Computed values

an isolated pair of neutral Mg and Rb atoms (lowest electronic state found, relative to the separate atoms) was studied in scalar-relativistic CCSD(T) (remark: not checked against measurements), where its interatomic potential at 0.7 Å equals 321.3 eV, its interatomic potential at 0.8 Å equals 202.1 eV, its interatomic potential at 0.9 Å equals 135.3 eV, its interatomic potential at 1 Å equals 94.77 eV, its interatomic potential at 1.1 Å equals 67.68 eV and its interatomic potential at 1.2 Å equals 48.58 eV. F_O in amorphous In-Ga oxide (In:Ga = 1:2) (at an O site with original bond lengths of 1.84 and 1.88 Å (Ga–O) and 2.17 Å (In–O)) was studied in HSE06 (relaxed in HSE06) (remark: a learned potential made the glass; not checked against measurements; one site in one model), where its reaction energy for filling the oxygen vacancy with ½F2 (charge state 0 → +1, Fermi level at the CBM, negative if favorable) equals -4.47 eV and its reaction energy for filling the oxygen vacancy with ½F2 (charge state +2 → +1, Fermi level at the CBM, negative if favorable) equals -3.16 eV. Within LC-ωPBE-D3(BJ)/SMD//B3LYP-D4, the aqueous oxidation of the Si-Si bond of SiH3-SiH3 (a cluster model of silicon) by H2O2 with NH3 (3 more explicit waters, c(etchant) = 1 mol/L, etchant preassembled, oxidation in multiple steps) (remark: this method missed its lab check; the change with temperature is unreliable) is found to have a log10 of the Eyring rate constant per bond (s⁻¹) at 80 °C and 1 M preassociated etchant of -4.6. A C interstitial in alpha-aluminum oxide (R-3c) (charge +3, spin 1/2, about C1 symmetry, nucleus: Al with 6 O at 1.75 to 2.17 Å, 2.43 Å from the atom with the most spin) was studied in PBEsol on HSE06 geometries (remark: a lower, rearranged state exists), where its aluminum-27 nuclear quadrupole coupling eQV_zz/h equals 4.09 MHz and its N↑ − N↓ in the atom's Voronoi cell equals 0.008 electrons. A Hf atom (bonded to 4 F, and to N of the surface) of intact adsorbed HfF4 on NH2/NH-terminated β-Si3N4(0001) with 6.0 NH2 nm⁻² and 6.0 NH nm⁻² (adsorbate coverage of 0.67 per nm²) was studied in r2SCAN ΔSCF on r2SCAN+rVV10 geometries (remark: its lab check passed, but had no case like this; its calibration, in a metal, may not carry over; less sure, as electrons probably drifted into a level that the hole pulls down; less sure for a transition metal in a compound), where its Hf 4f7/2 XPS binding energy referred to the vacuum level of the surface before adsorption and calibrated to a single measured peak equals 21.62 eV. Within DD-r2SCAN, interstitial vanadium (V, which isn't a vacancy) in zinc-blende SiGe (F-43m) (an ordered alloy, net spin 2 μB at charge +1 and 1 μB at charge 0, in a metastable form at charge +1) (remark: the spin is unsure; such values missed their lab check) is found to have an E_rel (q = +1, from the q = 0 geometry) of 0.10 eV, a mean number of phonons emitted (Huang–Rhys factor) on relaxing in charge state +1 from the charge 0 geometry of 5.6, an effective mode energy in charge state +1, one-dimensional +1/0 configuration coordinate of 17 meV, an E_rel (q = 0, from the q = +1 geometry) of 0.10 eV, a mean number of phonons emitted (Huang–Rhys factor) on relaxing in charge state 0 from the charge +1 geometry of 5.2 and an effective mode energy in charge state 0, one-dimensional +1/0 configuration coordinate of 19 meV. Within r2SCAN+rVV10, layered hexagonal (held flat) AlN with Lu on 8.33% of the cation sites (clamped to the wurtzite phase's (0001) plane at -3% biaxial strain, one quasi-random Al44Lu4N48 cell) (remark: not checked against measurements) is found to have an energy referenced to the wurtzite film of 661.7 meV per formula unit. Within optB88-vdW//rev-vdW-DF2, CH3NH2* → CH3* + NH2* on Si-terminated tetragonal MoSi2(112) (remark: the same calculation in rev-vdW-DF2 missed its lab check) is found to have an activation energy from the adsorbed reactant of 1.60 eV and a transition-state level on the energy profile, with the gas-phase reactant as zero of 0.35 eV. Within DFT-HSE06, a Ru-on-Ga substitution in zinc-blende gallium phosphide (F-43m) (net spin moment: 1 μB for charge 0, 2 μB for charge -1) (remark: the spin is unsure; such barriers missed their lab check, and real ones can be far lower) is found to have an electron capture barrier from Marcus theory (initial charge state 0) of 0.61 eV and a Marcus barrier for hole capture in charge state -1 of 1.81 eV. The band of the O-H stretch of hydrogen-bonded OH bonded to Si (one mode per cell) at the reacting site before the step O-H* + O-HfCl3* → (O)2HfCl2* + HCl (earlier: HfCl4 binds at O-H and loses Cl as HCl) on a-SiO2 terminated by OH at an areal density of 4.1 nm⁻² (lateral cell size 1.5 nm²) was studied in rev-vdW-DF2 (remark: one small patch, and a learned potential made the glass), where its mean internuclear distance r of the bonds taking part in the stretch equals 0.988 angstrom. Within r2SCAN+rVV10//rev-vdW-DF2, the CoH(PF2)(PF3)* fragmentation step giving CoH(PF2)* + PF3* on a CoAl(110) slab with an Al/Co mixed termination (remark: this method puts whole depositions too far uphill; the energy of spin polarization is rev-vdW-DF2's; the slab's lower magnetic state isn't used) is found to have a surface reaction energy ΔE, each adsorbate in its own cell of -0.05 eV. gaseous SnCl2(NH2) (name: amidodichlorotin) was studied in r2SCAN-D4//ωB97X-D3(BJ) (remark: not checked against measurements), where its vertical ionisation energy (VIE) equals 8.80 eV, its ionization energy (adiabatic) equals 8.16 eV, its vertical electron affinity equals 2.41 eV, its AEA equals 3.24 eV and its E(neutral) − E(anion) at the anion's equilibrium geometry equals 3.87 eV. an isolated system of one neutral hydrogen atom and one neutral vanadium atom (lowest-energy state found, μ > 0 for V(δ+) polarity) was studied in scalar-relativistic r2SCAN, where its dipole moment with the atoms 0.05 Å apart equals 0.35 D, its dipole moment with the atoms 0.07 Å apart equals 0.47 D, its dipole moment with the atoms 0.1 Å apart equals 0.47 D, its dipole moment with the atoms 0.125 Å apart equals 0.39 D, its dipole moment with the atoms 0.15 Å apart equals 0.31 D and its dipole moment with the atoms 0.2 Å apart equals 0.09 D. The ligand transfer F* + HCl → Cl* + HF, which hands Cl to a top Hf atom (originally bonded to 6 F) on (100) HfF4 surface (lateral cell area of 1.52 nm²) was studied in rev-vdW-DF2//r2SCAN+rVV10 (remark: not checked against measurements), where its pre-reaction adsorption energy, negative for a bound state equals -0.53 eV, its energy of reaction between the separated reactants and the separated products equals 0.25 eV, its reaction energy from the separated reactants to the adsorbed products, before desorption equals -0.11 eV and its ΔE_des of the gaseous product equals 0.36 eV. Within binary-encounter-Bethe (BEB) theory on Hartree-Fock orbitals with an ωB97M-V threshold, gaseous ZrCl4(py) (name: tetrachloro(pyridine)zirconium) (remark: not checked against measurements; Hartree-Fock's electronic state may differ from DFT's) is found to have an electron-impact ionisation rate coefficient for Maxwellian electrons at kT = 2 eV of 4e-16 m³/s, an electron-impact ionisation rate coefficient for Maxwellian electrons at kT = 3 eV of 4.1e-15 m³/s, an electron-impact ionisation rate coefficient for Maxwellian electrons at kT = 5 eV of 3.1e-14 m³/s and an electron-impact ionisation rate coefficient for Maxwellian electrons at kT = 10 eV of 1.7e-13 m³/s. An O atom (bonded to 4 Ga; 2.70 Å from the defect) at interstitial H (charge -1; as a hydroxyl; nearest metals Ga at 2.3 Å, Ga at 2.5 Å, Ga at 2.6 Å, Ga at 2.9 Å and Ga at 3.2 Å) in glassy Ga2O3 was studied in DFT-r2SCAN (remark: such values missed their lab check; a learned potential made the glass; metals trap two of the electrons, and in HSE06 such forms are almost never as stable as charge +1; includes a lasting rearrangement of the glass), where its ¹⁷O QCC (C_Q) equals -2.75 MHz and its quadrupolar asymmetry parameter ηQ equals 0.26. Within DD-PBE0 on HSE06 geometries, N on O's site next to a vacancy of O in monoclinic ZrO2 (P21/c) (charge 0, spin 1/2, on the O site with 4 Zr at a mean 2.21 Å and the O site with 3 Zr at a mean 2.09 Å, about C1 symmetry, nucleus: Zr with 7 O at 2.06 to 2.28 Å, 3.39 Å from the atom with the most spin) is found to have a N↑ − N↓ in the atom's Voronoi cell of 0.006 electrons. Within HISS, oxygen vacancy with 2 incorporated hydrogen atoms near the interface of amorphous HfO2 on amorphous In2O3 (0.0 Å into the a-HfO2 from interface 1) (remark: one site in one model; a lower structure may be missing; the passivant doesn't stay bonded at the defect; a nearby site is lower; a lower state of another sort isn't counted; its depth differs with its charge; not checked against measurements) is found to have a passivation energy with respect to molecular H2 for EF at midgap of amorphous In2O3 (exothermic < 0) of -3.84 eV. Within detailed balance with unit sticking on RPBE//rev-vdW-DF2, surface-bound Al(CH3CH(CH2)CH3)F2 on IrAl (110), Al/Ir-terminated (remark: the same calculation in rev-vdW-DF2 missed its lab check on binding energies) is found to have a log10 k_des(200 °C) in s⁻¹ of 6.6, a log10 k_des(300 °C) in s⁻¹ of 8.6 and a log10 k_des(400 °C) in s⁻¹ of 10.0. the gas-phase unimolecular decomposition of the AsOI cation to AsO + I⁺ was studied in ωB97M-V//ωB97X-D3(BJ) (remark: not checked against measurements), where its dissociation energy at 0 K equals 2.95 eV. Within DFT-PBEsol, substitutional Al on the Rh sublattice paired with a single Rh vacancy in rhodium aluminide (Pm-3m) (remark: not checked against measurements) is found to have an association energy for Rh vacancy and Al on Rh's site (positive if bound) of 0.16 eV. Within harmonic transition-state theory on optB88-vdW//rev-vdW-DF2, WOI2* → WOI* + I* on the Si-terminated tetragonal WSi2(112) surface (remark: the same calculation in rev-vdW-DF2 missed its lab check on barriers; no saddle, as the path falls straight to the products) is found to have a log10 of the backward rate constant in site⁻¹ s⁻¹ at 300 °C and unit coverages of 7.6. the reaction Ta(N(CH3)2)2(NH)* → Ta(N(CH3)2)(NH)* + N(CH3)2* on N-terminated ε-TaN(10-11) was studied in r2SCAN+rVV10//rev-vdW-DF2 (remark: the same calculation in rev-vdW-DF2 missed its lab check), where its activation energy from the adsorbed reactant equals 1.27 eV. Within r2SCAN+rVV10, the reaction Cl(g) → Cl(surface) on Cl adsorbed on clean Ag(111), coverage 10.4 nm⁻² (lateral cell area of 0.86 nm²) (remark: this method missed its lab check; a rebuilt layer, which a real surface needn't reach) is found to have a ΔEr averaged over coverage from 0 to this value of -2.91 eV. The I2 stacking fault on (0001) in Hf (P63/mmc) (under 3% compressive strain along the plane's normal, counting the work against that constant stress) was studied in RPBE on r2SCAN geometries (remark: not checked against measurements), where its planar fault energy equals 351 mJ/m². Hf0.5Zr0.5O2:Co (Pca2₁, 6.25% cation-site substitution, 3.12% of O sites vacant for charge balance) (cell and ions relaxed to zero stress, single Hf15Zr15Co2O62 SQS cell) was studied in DFT-r2SCAN (remark: not checked against measurements), where its lattice parameter a equals 5.240 angstrom, its b equals 5.053 angstrom and its unit-cell dimension along the c axis equals 5.091 angstrom. A defect pair of substitutional Al and a Cu interstitial in diamond cubic silicon (charge state 0) was studied in DFT-r2SCAN (remark: such values missed their lab check; one k-point can split like atoms by about 0.3 eV; the frozen core may make Si's shifts 10 to 20% too large), where its initial-state chemical shift of the Si 2p binding energy with respect to the defect-free host, averaged over 3 atoms located 2.3 Å from the center of the defect equals -0.26 eV, its initial-state chemical shift of the Si 2p binding energy with respect to the defect-free host, averaged over 3 atoms located 3.2 Å from the center of the defect equals 0.18 eV, its Si 2p binding energy shift relative to defect-free bulk in the initial-state approximation (single atom 3.6 Å from the defect centre) equals -0.44 eV, its initial-state chemical shift of the Si 2p binding energy with respect to the defect-free host, averaged over 3 atoms located 3.7 Å from the center of the defect equals 0.19 eV, its Si 2p binding energy shift relative to defect-free bulk in the initial-state approximation (single atom 4.0 Å from the defect centre) equals -0.03 eV and its initial-state chemical shift of the Si 2p binding energy with respect to the defect-free host, averaged over 3 atoms located 4.8 Å from the center of the defect equals -0.07 eV. A Zn atom (bonded to 4 O at 1.93 to 2.09 Å) in amorphous indium gallium zinc oxide with an atomic ratio of In:Ga:Zn = 1:3:6 (quenched, defect-free, sample ID 1) was studied in DFT-r2SCAN (remark: such values missed their lab check; a learned potential made the glass), where its ⁶⁷Zn NMR quadrupolar coupling parameter C_Q equals 19.9 MHz and its quadrupolar asymmetry parameter ηQ equals 0.83. Within DFT-HSE06, an Ag-on-Si substitution in 4H-silicon carbide (ground-state configuration in each charge state) (remark: not checked against measurements) is found to have a change in defect formation energy at -1.5% volumetric strain under hydrostatic deformation, charge state 0 of 192 meV, a change in defect formation energy at +1.5% volumetric strain under hydrostatic deformation, charge state 0 of -188 meV, a formation energy at -2% (001) biaxial strain relative to the unstrained crystal, q = 0 of 439 meV, a formation energy at +2% (001) biaxial strain relative to the unstrained crystal, q = 0 of -460 meV, a ΔE_form (-1% strain, uniaxial stress ∥ [100], q = 0, most stable orientation) of 86 meV and a ΔE_form (+1% strain, uniaxial stress ∥ [100], q = 0, most stable orientation) of -93 meV. gas-phase cleavage of HfO(OH)⁺ into HfO and OH with charge retention on OH was studied in ωB97M-V//ωB97X-D3(BJ) (remark: not checked against measurements), where its dissociation energy at 0 K equals 10.35 eV. Within DFT-r2SCAN, wurtzite Al0.75Sc0.25N with In on 8.33% of the cation sites (stress-free, one quasi-random Al32Sc12In4N48 cell, lowest unconstrained path found for polarization reversal in 48 formula units) (remark: not checked against measurements) is found to have a switching barrier Eb of 74.7 meV per formula unit. Within r2SCAN-D4/SMD//B3LYP-D4 with no outer waters, the aqueous conversion of [Zn(C6H5O3)(H2O)4]⁺ (octahedral, singlet, ligand bound by 1 carbonyl O and 1 phenolic O) to [Zn(C6H5O3)(H2O)3]⁺ (trigonal bipyramidal, singlet, ligand bound by 1 carbonyl O and 1 phenolic O) (balanced by liquid water; ligand, in any protonation state: maltolate) (remark: not checked against measurements) is found to have a standard Gibbs energy change (ΔG°, 25 °C) of 4.9 kJ/mol.